Task: estimate the RPBE//rev-vdW-DF2 result for cleavage of Al(CH3)2Cl* into Al(CH3)2* + Cl* on a RuAl(100) slab terminated by Al and pre-covered by 6.5 CH3 per nm² (cell cross-section 1.07 nm^2) (remark: the saddle has no imaginary mode on a rigid slab; the layer rearranges into a higher form than its reference, and a lower one may exist).
Answer: saddle-point energy with respect to the gaseous reactant 2.60 eV

Q: What does r2SCAN+rVV10//rev-vdW-DF2 give for the reaction HCOOH* → CHOH* + O* on Ru(0001) precovered with 1.9 (Cp) per nm² (1.59 nm² cell) (remark: the same calculation in rev-vdW-DF2 missed its lab check on clean surfaces' barriers; any barrier to entering the layer is left out)?
A: The saddle-point energy with respect to the gaseous reactant is -0.22 eV.

Task: estimate the r2SCAN+rVV10//rev-vdW-DF2 result for the reaction Sc(Me-amd)Cp2* → Sc(Me-amd)(Cp)* + (Cp)* on Sc/Si-terminated ScSi(010) (axes c < a < b) (Me-amd: N,N'-dimethylacetamidinate) (remark: the same calculation in rev-vdW-DF2 missed its lab check).
Answer: saddle-point energy with respect to the gaseous reactant -2.58 eV

Q: What does RPBE//rev-vdW-DF2 give for the reaction MoCp(CO)2(NO)* → Mo(CO)2(NO)* + (Cp)* on Mo(110) precovered with 4.6 NH per nm² (cell cross-section 1.75 nm^2) (remark: the barrier may be far too high, as the path may not begin at the reactant's lowest pose; DFT didn't follow the whole path)?
A: The saddle-point energy with respect to the gaseous reactant is 0.05 eV.

Q: What does RPBE//rev-vdW-DF2 give for the PtCl2(CO)2* → PtCl(CO)2* + Cl* step on PtSi(011) with Si termination, axes b < a < c, and 17.7 Pt per nm² preadsorbed (cell cross-section 1.58 nm^2) (remark: the surface itself rearranges)?
A: The saddle-point energy with respect to the gaseous reactant is -1.00 eV.

Task: estimate the rev-vdW-DF2 result for the reaction H2O2* → 2 OH* on Rh(111) precovered with 1.9 (Cp) per nm² (1.57 nm² cell) (remark: this method missed its lab check on clean surfaces' barriers; any barrier to entering the layer is left out).
Answer: saddle-point energy with respect to the gaseous reactant -0.70 eV

Task: estimate the RPBE//rev-vdW-DF2 result for the reaction SiClI3* → SiClI2* + I* on Co/Si-terminated CoSi2(110).
Answer: saddle-point energy with respect to the gaseous reactant 0.32 eV

Q: What does r2SCAN+rVV10//rev-vdW-DF2 give for SiHCl3(ads) → SiCl3(ads) + H(ads) on NbSi2(10-12) (Si termination, Br precoverage 6.5 nm⁻²) (cell cross-section 1.53 nm^2) (remark: the same calculation in rev-vdW-DF2 missed its lab check on clean surfaces' barriers; the barrier may be too high, as the path starts above the reactants' lowest state; the surface itself rearranges; the layer rearranges into a higher form than its reference, and a lower one may exist)?
A: The saddle-point energy with respect to the gaseous reactant is 1.08 eV.

Q: What does rev-vdW-DF2 give for Ta(CH3)3Cl2(ads) → Ta(CH3)3Cl(ads) + Cl(ads) on Al3Ta(110) (Al termination, H precoverage 17.2 nm⁻²) (cell cross-section 1.4 nm^2) (remark: this method missed its lab check on clean surfaces' barriers; the barrier may be too high, as the path starts above the reactants' lowest state; the surface itself rearranges; the layer rearranges into a higher form than its reference, and a lower one may exist; the search may have missed a lower arrangement of the layer; may include a further rebuilding of the surface; any barrier to entering the layer is left out)?
A: The saddle-point energy with respect to the gaseous reactant is 0.11 eV.

Task: estimate the r2SCAN+rVV10//rev-vdW-DF2 result for RuCl4* → RuCl3* + Cl* on CsCl-type RuSi(110), Ru/Si termination, 16.5 Ru per nm² precoverage (cell cross-section 0.97 nm^2) (remark: the same calculation in rev-vdW-DF2 missed its lab check on clean surfaces' barriers; the program warned about an electronic state; may be bound too weakly, as this method favours another spin).
Answer: saddle-point energy with respect to the gaseous reactant -7.81 eV and transition-state destabilisation relative to the clean surface, both energies referenced to the gas (positive = less stable) -3.55 eV

Task: estimate the r2SCAN+rVV10//rev-vdW-DF2 result for the reaction SiBr2I2* → SiBrI2* + Br* on Si-terminated HfSi(210) (axes b < c < a) (remark: the same calculation in rev-vdW-DF2 missed its lab check; it probably has a faster way to split).
Answer: saddle-point energy with respect to the gaseous reactant -2.84 eV

Q: What does RPBE//rev-vdW-DF2 give for SiH3Cl(ads) → SiH2Cl(ads) + H(ads) on TaSi2(10-12) (Si termination, I precoverage 6.5 nm⁻²) (cell cross-section 1.53 nm^2) (remark: the barrier may be far too high, as the path may not begin at the reactant's lowest pose; the surface itself rearranges; the layer rearranges into a higher form than its reference, and a lower one may exist; the search may have missed a lower arrangement of the layer; getting through the layer probably has a higher barrier)?
A: The saddle-point energy with respect to the gaseous reactant is 1.96 eV.

Task: estimate the RPBE//rev-vdW-DF2 result for MoCl4(ads) → MoCl3(ads) + Cl(ads) on Mo3Si(110) (Si termination, I precoverage 5.9 nm⁻²) (cell cross-section 1.35 nm^2).
Answer: saddle-point energy with respect to the gaseous reactant 1.91 eV

Q: What does RPBE//rev-vdW-DF2 give for the reaction Ir(cod)(Cp)* → Ir(cod)* + (Cp)* on Ir(211) precovered with 7.7 NH per nm² (1.82 nm² cell, cod: 1,5-cyclooctadiene) (remark: a lower path may have been missed; DFT didn't follow the whole path)?
A: The saddle-point energy with respect to the gaseous reactant is 3.42 eV.

Task: estimate the r2SCAN+rVV10//rev-vdW-DF2 result for Al(C2H5)3* → Al(C2H5)2* + C2H5* over Al3Sc(111) terminated by Al and Sc, cyclopentadienyl precoverage 2.5 nm⁻² (cell cross-section 2.03 nm^2) (remark: the same calculation in rev-vdW-DF2 missed its lab check on clean surfaces' barriers; any barrier to entering the layer is left out).
Answer: saddle-point energy with respect to the gaseous reactant -0.80 eV

Q: What does RPBE//rev-vdW-DF2 give for the reaction Si2Cl6* → SiCl2SiCl3* + Cl* on Si-terminated tetragonal MoSi2(112) precovered with 3.0 (Cp) per nm² (cell cross-section 1.65 nm^2) (remark: the layer rearranges into a higher form than its reference, and a lower one may exist; the search may have missed a lower arrangement of the layer)?
A: The saddle-point energy with respect to the gaseous reactant is 2.01 eV.